Calculated properties

Cu3Ir intermetallic [#139] / DFT-HSE06 / V/N 12.5 Å3/atom